DFT results

formula, space group, method, remark, result
HgIn2O4, "Fd-3m, no. 227", r²SCAN, without LO-TO splitting, highest Γ-point phonon frequency 585 1/cm
W2MoSe4S2, "P3m1, no. 156", r2SCAN+D4, -, formation enthalpy -0.73 eV/atom
CaGa2SiO6, C2, "r2SCAN, averaged at 300 K", -, average hole effective mass 6.18 m0
TcSb, P63/mmc, "r2SCAN, fully quasi-harmonic", -, mean linear thermal expansion coefficient at 300 K within the full quasi-harmonic approximation (r2SCAN) 8.1 ppm/K